We ran WC on TiMoN [I-4m2] (+2% uniaxial strain along [001]) and found that its average DOS within approximately ±0.2 eV of the Fermi level is 0.612 states/eV per atom.

We ran LDA on In₆As₅N [#157] (under biaxial strain of +1.2% in the (0001) plane) and found that its strain energy Es is 3.054 meV atom⁻¹ and its mean biaxial stress (tension positive) is 1.589 GPa.